Simulation summary

V2W (I4/mmm); HISS; calculated bandgap energy 0.00 eV
dititanium carbide (Ti2C) (Cmcm), in the Ti2O lattice; r2SCAN; calculated bandgap energy 0.00 eV
Ba2SeSI2 (C2); HSE06; calculated bandgap energy 2.12 eV
C15 NbCr2 (Fd-3m), uniaxially strained by +1.2% along [110]; HSE06; calculated bandgap energy 0.00 eV
NbSe2Br2 (C2/m), in the NbSe2I2 lattice; rVV10; calculated bandgap energy 0.84 eV
MoPd3 (Pmm2); mBEEF; calculated bandgap energy 0.00 eV
Pb2MgSSe2 (Imm2); HSE06; calculated bandgap energy 1.00 eV
Cd2PAt (I-42d); r2SCAN-L; calculated bandgap energy 0.96 eV
InAlAsSb (R3m); r2SCAN+SOC; calculated bandgap energy 0.00 eV
InAlPAs (Pmc2_1); HSE06; calculated bandgap energy 1.93 eV
CaSnF6 (P312), at a pressure of 16 GPa; GW (G0W0@PBE); calculated bandgap energy 9.73 eV
MgIn2SiO6 (R-3); PBE0; calculated bandgap energy 4.68 eV